Simulation summary

With PBEsol on HSE06 geometries, we obtain for the point defect Ir_Zr in monoclinic ZrO2 (charge +1, spin 1, about C1 symmetry, nucleus: Zr with 7 O at 2.04 to 2.39 Å, 3.37 Å from the atom with the most spin) (remark: hardly checked against measurements for such a metal; the ground state is unsure; the isotropic part lacks core polarization) a ⁹¹Zr anisotropic hyperfine coupling constant b (A∥ = a + 2b) of -1.23 MHz.